Fe2IrPtNi4 (space group Pmm2) by PET-OMat-S (machine-learned potential) → formation energy per atom -0.10 eV/atom
magnesium cadmium zinc sulfide (MgCdZnS3) (space group P3m1, trigonal) by GGA-PBEsol → formation energy per atom -0.84 eV/atom
titanium tungsten oxide (TiWO5) (space group I4mm, tetragonal) by DFT-LDA → formation energy per atom -2.71 eV/atom
Ge2Sb2Te5 (space group Cm, monoclinic) by GGA-PBE → formation energy per atom -0.09 eV/atom [lab value: Ge2Sb2Te5 (layered tetradymite-like, P-3m1): formation enthalpy -96.16 kJ/mol (298 K, silver-saturated, extrapolated from 455-505 K, EMF of galvanic cells)]
titanium molybdenum nickel silicide (TiMoNi2Si2) (space group Pmc2_1, orthorhombic) by DFT-LDA (remark: doubtful: it includes the strain energy of another functional's geometry) → formation energy per atom -0.76 eV/atom
hexagonal FeTe by MACE-MPA-0 (machine-learned potential) (remark: doubtful: it includes the strain energy of another functional's geometry) → formation energy per atom 0.04 eV/atom
titanium platinum silicide (TiPtSi) (space group Pnma, orthorhombic) by WC → formation energy per atom -1.06 eV/atom
SnFe3Ge2 (space group P-6m2), spins ferromagnetic by GGA-PBE (remark: doubtful: it includes the strain energy of another functional's geometry) → formation energy per atom -0.05 eV/atom
titanium tantalum germanide (TiTaGe2) (space group Pmm2, orthorhombic) by r²SCAN (remark: doubtful: it includes the strain energy of another functional's geometry) → formation energy per atom -0.29 eV/atom
normal spinel Zn2SnO4 by GGA-PBE (remark: doubtful: it includes the strain energy of another functional's geometry) → formation energy per atom -1.51 eV/atom
titanium molybdenum selenide (TiMoSe4) (space group Imma, orthorhombic) by GGA-PBE → formation energy per atom -0.72 eV/atom
Ba2CdAs2 (space group Cmc21) by r²SCAN (remark: doubtful: it includes the strain energy of another functional's geometry) → formation energy per atom -1.16 eV/atom